DFT results

With MS0, we obtain for tetragonal LiBSe<sub>2</sub> in I-42d (ε_[001] = -1%, uniaxial) a volume of 17.6 Å³ per atom.
With DFT-r2SCAN, we obtain for trigonal intermetallic CoAg<sub>4</sub>Cu<sub>3</sub> in P3m1 a volume of 14.6 Å³ per atom.